{"formula": "Zr7Sr2O16", "sg": "R-3", "case": "Li_Sr center", "xc": "r2SCAN with HSE06 band edges", "unpaired-electron count n_unp at a net charge of +2": 1, "unpaired-electron count n_unp at a net charge of +1": 0.00, "unpaired-electron count n_unp at a net charge of -1": 0.00}
{"formula": "Pd3Y4Si(001) slab", "sg": "Pmm2", "case": "outermost layer Y, subsurface Pd, Pd, Y, Y and Si and, on the other side, outermost layer Y, subsurface Pd", "xc": "r2SCAN", "mean surface excess energy per unit area [J/m²]": 0.98, "average isotropic surface stress (positive = tensile) [N/m]": 1.4}
{"formula": "ZnCu2SiTeS3(110) slab", "sg": "Cm", "case": "outermost layer a half layer of Zn, subsurface Te, from the bulk band edges", "xc": "r2SCAN", "electron affinity (EA) [eV]": 3.2}
{"formula": "monoclinic NiLuO3(111) slab", "case": "outermost layer 3 O, subsurface O", "xc": "r2SCAN", "surface energy [J/m²]": 1.6}
{"formula": "PtSm2BaO5", "sg": "P4/mbm", "case": "F_O center, site multiplicity 2, Wyckoff letter b, coordinates 0, 0, 0.5", "xc": "r2SCAN with HSE06 band edges", "ZPL (h⁺ capture at q = 0) [eV]": 2.95, "lattice relaxation energy for hole capture by the 0 charge state [eV]": 1.11, "average phonon energy ⟨ħω⟩ for hole trapping at a defect of charge 0 [meV]": 69, "lower limit of the Huang-Rhys parameter for hole capture at q = 0": 16.2, "classical barrier ΔE_b for non-radiative hole capture in the 0 charge state [eV]": 0.76, "emission peak energy for radiative hole capture in charge state 0 [eV]": 1.84}
{"formula": "ordered Ga1.5Al0.5O3", "sg": "P-1", "case": "Mg_Al center", "xc": "r2SCAN with HSE06 band edges", "remark": "further charges may be stable", "unpaired-electron count n_unp at a net charge of 0": 1, "unpaired-electron count n_unp at a net charge of -1": 0.00}
{"formula": "ordered GeSe0.75S0.25(010) slab", "sg": "Pmn21", "case": "outermost layer Ge2Se2, subsurface Ge2SeS, from the bulk band edges", "xc": "HSE06", "electron affinity (EA) [eV]": 3.4}
{"formula": "InGaAlSb3", "sg": "Imm2", "case": "Mg on In's site", "xc": "DD-RSH-CAM", "E(0/-) - E_VBM [eV]": 0.02, "E_CBM - E(0/-) [eV]": 1.02}
{"formula": "Lu2SiO5", "sg": "P21/c", "case": "C on O's site, site 4e at 0.29 0.06 0.3", "xc": "r2SCAN with HSE06 band edges", "unpaired-electron count n_unp at a net charge of +4": 0.00, "unpaired-electron count n_unp at a net charge of +3": 1, "unpaired-electron count n_unp at a net charge of +2": 0.00, "unpaired-electron count n_unp at a net charge of 0": 0.00, "unpaired-electron count n_unp at a net charge of -1": 1, "unpaired-electron count n_unp at a net charge of -2": 0.00}
{"formula": "Bi2SbTe3(0001) slab", "sg": "P-3m1", "case": "outermost layer Te, subsurface Bi, Te, Bi, Te and Sb", "xc": "r2SCAN+rVV10", "surface energy [J/m²]": 0.2}
{"formula": "ordered ZnSn0.5Si0.5P2", "sg": "I-4", "case": "H_i center", "xc": "HSE06", "E(+/-) - E_VBM [eV]": 1.33, "E_CBM - E(+/-) [eV]": 0.62}
{"formula": "WSnO4(100) slab", "sg": "Pnna", "case": "outermost layer 2 O, subsurface 2 O and W", "xc": "r2SCAN", "half the trace of the surface stress tensor (tensile positive) [N/m]": -0.2}
{"formula": "MgO", "sg": "Fm-3m", "case": "Cu migration by the vacancy mechanism, rock-salt, on Mg's site, paired with a vacancy of Mg, charge -2, unpaired electrons: 1", "xc": "r2SCAN", "remark": "The lowest form has the vacancy as far from the guest as the definition allows, so they may repel, and be kept together only by the definition", "barrier to long-range migration in three dimensions [eV]": 2.09, "highest transition-state energy among solute hops [eV]": 1.08}
{"formula": "Mg4TeSe3", "sg": "R3m", "case": "(11-20) surface, ending in Mg4TeSe3 over Mg4TeSe3, from the bulk band edges", "xc": "r2SCAN+rVV10", "electron affinity (EA) [eV]": 3.4}
{"formula": "ordered Cd0.75Zn0.25Te", "sg": "P-43m", "xc": "r2SCAN+rVV10", "shortest Zn–Te bond length [Å]": 2.66, "shortest Cd–Te bond length [Å]": 2.82}
{"formula": "BaSi7P10", "sg": "P1", "case": "(01-1) surface, ending in half a plane of P over Si and P and, on the other side, ending in half a plane of P over P and Si", "xc": "r2SCAN", "mean surface excess energy per unit area [J/m²]": 0.87, "average isotropic surface stress (positive = tensile) [N/m]": 1.1}